Q: What does HSE06 give for Sc3In2Al2N7 in R-3m (-2% biaxial strain in the (0001) plane)?
A: The volume is 10.4 Å³ per atom.

Q: What does r2SCAN give for MgZnO2 in P-4m2 (-4.5% biaxial strain in the (001) plane, other dimensions held)?
A: The energy relative to the unstrained cell is 49.75 meV/atom and the mean in-plane stress, positive in tension is -16.04 GPa.

Task: estimate the SCAN result for K2 Pt1 S2 in Cmc21, No. 36 (at 1 GPa).
Answer: theoretical smallest direct gap 2.093 eV

Q: What does LDA give for In2 Mg1 S1 Se3 in P1, No. 1?
A: The volume is 26.4 Å³ per atom.

Task: estimate the PBEsol result for Li1 O2 Rb1 Zn1 in P3m1, No. 156.
Answer: theoretical smallest direct gap 1.726 eV

Task: estimate the LDA result for Ga1 Li1 Pt1 Zr1 in F-43m, No. 216 (ε_biax = +3% in the (001) plane).
Answer: theoretical smallest direct gap 1.550 eV

Q: What does optB88-vdW give for CuAu-ordered InCuS2 in P-4m2, No. 115 (at the lattice parameters of YCuS2)?
A: The density of states within about 0.4 eV of the Fermi level is 0.498 states/eV per atom.

Task: estimate the HSE06 result for ZnCu2 in Fd-3m.
Answer: energy of formation 0.03 eV per atom